1. Se hopping along Si⁴⁺-N(for O)-Ge(for Si⁴⁺) in amorphous SiO2, model B (across 2: Si-O-Si 117°): r2SCAN (VASP, relaxed) reaction energy ΔE for the diffusion step -0.520 eV, migration barrier 0.338 eV
2. gallium moving along the O-Sc-O linkage formed by scandium substitution for Si⁴⁺ in model C of the interface between Si(110) and SiO$_{2}$ (around site 3, Si-O-Si angles of 123° and 161°): PET-MAD (a learned potential) reaction energy ΔE for the diffusion step 0.334 eV, migration barrier 0.455 eV
3. nitrogen migrating across site 26 along the Si²⁺-B-Si⁴⁺ bridge in +7.0%-strained Si(001)/SiO$_{2}$ interface model B (bridging O replaced by B, Si-O-Si angle of 153°): PET-MAD (a learned potential) reaction energy ΔE for the diffusion step -0.256 eV, migration barrier 2.59 eV
4. B migration along Si⁰–C–O (C on the Si³⁺ site) at the Si(110)/SiO$_{2}$ interface (model A, entry 1, Si–Si = 2.33 Å, ∠Si–O–Si = 125°): PET-MAD (a learned potential) reaction energy ΔE for the diffusion step -1.62 eV, migration barrier 0.32 eV
5. Pt hopping along Si³⁺-O-Si⁴⁺ at a Si(110)/SiO2 interface, model G (across 18: Si-O-Si 140°) at -0.1% strain: PET-MAD (a learned potential) reaction energy ΔE for the diffusion step 1.99 eV, migration barrier 2.71 eV
6. S migration along Si³⁺–O–Pt (Pt substituting for Si⁴⁺) at the Si(110)/SiO$_{2}$ interface under -0.1% strain (model C, across bridge 12, Si–O–Si angle 136°): HSE06 reaction energy ΔE for the diffusion step -2.77 eV, migration barrier 0.558 eV
7. single Ge migration step along the Si⁰–C–CH$_{2}$ linkage (C and CH$_{2}$ occupying the Si¹⁺ and O positions, respectively) at the interface of SiO$_{2}$ with (110) silicon, under an applied strain of -1.5% (structural model A, entry 46, 2.36 Å Si–Si bond, 146° Si–O–Si angle): r2SCAN (VASP, on a learned potential's structure, spin orbit: False) reaction energy ΔE for the diffusion step -0.690 eV, migration barrier 2.01 eV
8. Ge hopping along Si³⁺-Se(for O)-Si⁴⁺ at a Si(110)/SiO2 interface, model A (across 1: Si-O-Si 125°) at +4.0% strain: PET-MAD (a learned potential) reaction energy ΔE for the diffusion step -2.13 eV, migration barrier 0.825 eV
9. Si hopping along O-Si⁴⁺-O in amorphous SiO2, model E (around 31: Si-O-Si 120° and 120°): PET-MAD (a learned potential) reaction energy ΔE for the diffusion step -0.0713 eV, migration barrier 1.32 eV
10. Rb diffusion hop along (NH)_O–Si⁴⁺–O in a-SiO$_{2}$ model A (around site 116, ∠Si–O–Si = 154° and 141°): HSE06 reaction energy ΔE for the diffusion step 0.787 eV, migration barrier 2.82 eV
11. Si hopping along Si¹⁺-O-C(for Si²⁺) at a Si(110)/SiO2 interface, model A (across 10: Si-O-Si 139°): PET-MAD (a learned potential) reaction energy ΔE for the diffusion step -1.57 eV, migration barrier 0.28 eV
12. B hopping along O-Si⁴⁺-O in amorphous SiO2, model A (around 79: Si-O-Si 137° and 138°): PET-MAD (a learned potential) reaction energy ΔE for the diffusion step 0.700 eV, migration barrier 2.45 eV
13. C migration along O-Si⁴⁺-O in a-SiO$_{2}$ under +0.2% strain (model A, around site 2, Si-O-Si angles 119° and 171°): PET-MAD (a learned potential) reaction energy ΔE for the diffusion step 0.00958 eV, migration barrier 2.67 eV
14. germanium diffusion via Si⁰–Si²⁺–O at the +1.0% strained Si(001)/SiO$_{2}$ interface (model A, entry 3, d(Si–Si) = 2.40 Å, ∠Si–O–Si = 126°): PET-MAD (a learned potential) reaction energy ΔE for the diffusion step -0.0603 eV, migration barrier 1.00 eV
15. P diffusion hop via O-Ge-O, with Ge on the Si⁴⁺ site, in SiO$_{2}$/Si(001) interface model A (around site 12, ∠Si-O-Si = 136° and 139°): PET-MAD (a learned potential) reaction energy ΔE for the diffusion step 0.883 eV, migration barrier 1.52 eV
16. N migrating via a 123° Si⁴⁺-O-Si⁴⁺ linkage (across linkage 2) in model A of the amorphous SiO$_{2}$ network: PET-MAD (a learned potential) reaction energy ΔE for the diffusion step 0.03 eV, migration barrier 0.125 eV
17. Be jump along the O-Si⁴⁺-O unit at site 21, with Si-O-Si bond angles of 150° and 141°, in SiO$_{2}$/Si(001) interface model B at an applied strain of +5.0%: PET-MAD (a learned potential) reaction energy ΔE for the diffusion step -1.10 eV, migration barrier 0.588 eV
18. Ga hopping along O-Si⁴⁺-O at a Si(001)/SiO2 interface, model A (around 30: Si-O-Si 161° and 154°): PET-MAD (a learned potential) reaction energy ΔE for the diffusion step -0.00818 eV, migration barrier 0.119 eV
19. B hopping along Ge(for Si⁰)-Si³⁺-O at a Si(110)/SiO2 interface, model E (entry 1: Si-Si 2.34 Å, Si-O-Si 115°) at +3.0% strain with charge +1: PET-MAD (a learned potential) reaction energy ΔE for the diffusion step 1.40 eV, migration barrier 1.40 eV
20. S hopping along Si⁴⁺-CH2(for O)-Al(for Si⁴⁺) in amorphous SiO2, model B (across 1: Si-O-Si 114°) at -2.1% strain with charge -1: PET-MAD (a learned potential) reaction energy ΔE for the diffusion step -0.159 eV, migration barrier 1.88 eV
21. H hopping along NH(for O)-Sc(for Si⁴⁺)-O in amorphous SiO2, model A (around 12: Si-O-Si 123° and 154°) at +5.0% strain: PET-MAD (a learned potential) reaction energy ΔE for the diffusion step 1.54 eV, migration barrier 1.59 eV
22. Cu jump (q = +1) via O–Si⁴⁺–O in a-SiO$_{2}$ (model B, site 55, θ(Si–O–Si) = 130°, 135°): PET-MAD (a learned potential) reaction energy ΔE for the diffusion step 0.621 eV, migration barrier 0.963 eV
23. O hopping along O-Si⁴⁺-O in amorphous SiO2, model G (around 75: Si-O-Si 133° and 170°): PET-MAD (a learned potential) reaction energy ΔE for the diffusion step -0.301 eV, migration barrier 1.85 eV
24. phosphorus diffusion via O-Si⁴⁺-O around site 1 in amorphous SiO$_{2}$ model A (Si-O-Si bond angles of 119° and 138°): PET-MAD (a learned potential) reaction energy ΔE for the diffusion step 0.108 eV, migration barrier 1.61 eV